Calculated properties

## LiN3O4·2H2O (C2/c)
r²SCAN+rVV10 results
average Li Bader charge: 0.92 e
average N Bader charge: 0.40 e
average H Bader charge: 0.62 e
average O Bader charge: -0.77 e

## ordered Sr0.5Ca0.5MgAu2 (R-3m)
r2SCAN results
Sr 4d contribution to N(E_F) in states per eV per Sr atom: 0.58
Ca 3d contribution to N(E_F) in states per eV per Ca atom: 0.39
Au 5d contribution to N(E_F) in states per eV per Au atom: 0.040

## SmHCl2 (R3m)
HSE06 results
remark: 4f levels left out
calculated VBM–CBM gap: 5.3 eV

## RbAg2BiCl6 (R3)
r²SCAN+rVV10 results
average Rb Bader charge: 0.88 e
average Ag Bader charge: 0.62 e
average Bi Bader charge: 1.75 e
average Cl Bader charge: -0.64 e